Compound & Space group & System & Theory & Result & lab value \\
\hline
monoclinic InHfPSe6 & P21/m & spin-restricted & r²SCAN+rVV10 & density ρ 5.49 g/cc; E_coh 3.95 eV per atom & - \\
triclinic ZnSbCl7 & P-1 & - & r²SCAN+rVV10 & density ρ 3.21 g/cc; energy relative to the most stable decomposition products 1 meV per atom; E_coh 2.60 eV per atom & - \\
monoclinic Sr6(O2)7 & C2/m & - & r²SCAN+rVV10 & density ρ 4.49 g/cc; energy relative to the most stable decomposition products 7 meV per atom; E_coh 4.53 eV per atom & - \\
cubic Cu3Ru4O12 & Im-3 & - & r²SCAN+U & density ρ 6.56 g/cc; energy relative to the most stable decomposition products 2 meV per atom; DOS at the Fermi level 0.25 per eV per atom & - \\
hexagonal Rb2ThIrO6 & P63mc & - & DFT-r2SCAN & density ρ 6.61 g/cc; energy relative to the most stable decomposition products 96 meV per atom; E_coh 5.20 eV per atom & - \\
tetragonal CrMn2Pd & P4/mmm & - & DFT-r2SCAN & density ρ 7.66 g/cc; energy relative to the most stable decomposition products 7 meV per atom; E_coh 3.78 eV per atom; DOS at the Fermi level 0.37 per eV per atom & - \\
cubic Cu2O(SeO3) & - & - & r²SCAN+rVV10 & density ρ 5.15 g/cc; E_coh 4.01 eV per atom & - \\
tetragonal Mn5AgAs2 & P4/nmm & - & r²SCAN+rVV10 & density ρ 7.06 g/cc; energy relative to the most stable decomposition products 40 meV per atom; E_coh 3.58 eV per atom; DOS at the Fermi level 0.46 per eV per atom & - \\
TiTaN3 & C2/m & - & DFT-r2SCAN & density ρ 7.72 g/cc; energy relative to the most stable decomposition products 99 meV per atom; E_coh 6.78 eV per atom & - \\
Bi2Mg10Te7 & P21 & - & r²SCAN+rVV10 & density ρ 4.17 g/cc; energy relative to the most stable decomposition products 52 meV per atom; E_coh 2.93 eV per atom & - \\
hexagonal BaCu3Ga5 & P6/mmm & - & DFT-r2SCAN & density ρ 6.22 g/cc; energy relative to the most stable decomposition products 81 meV per atom; E_coh 3.35 eV per atom; DOS at the Fermi level 0.31 per eV per atom & - \\
orthorhombic Ag2OF & Pbam & - & DFT-r2SCAN & density ρ 7.46 g/cc; energy relative to the most stable decomposition products 9 meV per atom; E_coh 3.01 eV per atom & - \\
tetragonal Mn2Fe2Co & I4/mmm & - & DFT-r2SCAN & density ρ 7.53 g/cc; E_coh 4.16 eV per atom; DOS at the Fermi level 0.405 per eV per atom & - \\
orthorhombic Lu2Mn2O5 & Pnnm & - & r²SCAN+U & density ρ 7.59 g/cc & - \\
monoclinic Y6FeNi & P21/m & - & DFT-r2SCAN & density ρ 5.00 g/cc; energy relative to the most stable decomposition products 71 meV per atom; E_coh 4.29 eV per atom; DOS at the Fermi level 0.93 per eV per atom & - \\
monoclinic Ti3RuO8 & Cm & - & r²SCAN+U & density ρ 4.91 g/cc; energy relative to the most stable decomposition products 27 meV per atom & - \\
monoclinic BaSrCa2Si2 & P21/m & - & DFT-r2SCAN & density ρ 3.15 g/cc; E_coh 3.43 eV per atom & - \\
wolframite-type MnMoO4 & P2/c & - & DFT-r2SCAN & density ρ 5.32 g/cc; energy relative to the most stable decomposition products -58 meV per atom; E_coh 5.53 eV per atom & MnMoO4 (monoclinic, C2/m): density 4.05 g/cm³ (298 K) \\
tetragonal ordered CsGe0.5Si0.5 & P-42c & - & DFT-r2SCAN & density ρ 3.80 g/cc; energy relative to the most stable decomposition products 0 meV per atom; E_coh 2.72 eV per atom & - \\
BiCu4O3 & Cc & - & r²SCAN+rVV10 & density ρ 7.99 g/cc; energy relative to the most stable decomposition products 68 meV per atom; E_coh 4.12 eV per atom; DOS at the Fermi level 0.04 per eV per atom & - \\
monoclinic C14H6N6Se & P21 & - & r²SCAN+D4 & density ρ 1.94 g/cc & - \\
orthorhombic TiVSb & Pnma & - & DFT-r2SCAN & density ρ 6.81 g/cc; energy relative to the most stable decomposition products 43 meV per atom; E_coh 4.36 eV per atom; DOS at the Fermi level 0.32 per eV per atom & - \\
MnAuNbS4 & P3m1 & - & HSE06+D3 & density ρ 6.29 g/cc & - \\
monoclinic SnTa2O7 & P21/c & spin-restricted & r²SCAN+rVV10 & density ρ 8.29 g/cc; E_coh 6.78 eV per atom & - \\
monoclinic CaSn2Se4F2 & C2/m & - & DFT-r2SCAN & density ρ 4.78 g/cc; energy relative to the most stable decomposition products 130 meV per atom; E_coh 3.84 eV per atom & - \\
trigonal Mg5P2Te2 & P-3m1 & - & r²SCAN+rVV10 & density ρ 3.64 g/cc; energy relative to the most stable decomposition products 27 meV per atom; E_coh 3.23 eV per atom & - \\
orthorhombic MgSc2TaS6 & Imm2 & - & r²SCAN+rVV10 & density ρ 3.81 g/cc; energy relative to the most stable decomposition products 61 meV per atom; E_coh 5.46 eV per atom & - \\
ScTi5N6 & C2/m & - & DFT-r2SCAN & density ρ 5.23 g/cc; energy relative to the most stable decomposition products 9 meV per atom; E_coh 6.66 eV per atom; DOS at the Fermi level 0.36 per eV per atom & - \\
monoclinic Na2Mn(SO4)2·2H2O & P21/c & - & r²SCAN+U & density ρ 2.77 g/cc; energy relative to the most stable decomposition products -3 meV per atom & density 2.752 g/cm³ (X-ray density) \\
Sr2WO4S & P-1 & - & DFT-r2SCAN & density ρ 5.04 g/cc; energy relative to the most stable decomposition products 64 meV per atom; E_coh 5.95 eV per atom & - \\
monoclinic BaLa5Ir3 & C2/m & - & DFT-r2SCAN & density ρ 7.32 g/cc; energy relative to the most stable decomposition products 12 meV per atom; E_coh 5.42 eV per atom; DOS at the Fermi level 0.67 per eV per atom & - \\
orthorhombic TaCN3 & Cmc21 & - & r²SCAN+rVV10 & density ρ 7.34 g/cc; energy relative to the most stable decomposition products 221 meV per atom; E_coh 6.58 eV per atom & - \\